Calculated properties

Formula	System	Method	Remark	Ionisation energy of occupied level 24, counted from the highest, degenerate levels grouped [eV]
gaseous GeCl2(thf)	name: dichloro(tetrahydrofuran)germanium	G0W0@ωB97X-D3(BJ)//ωB97X-D3(BJ)	not checked against measurements	33.0
gaseous BCl2(NiPr2)	name: dichloro(diisopropylamino)borane	G0W0@ωB97X-D3(BJ)//ωB97X-D3(BJ)	not checked against measurements	28.6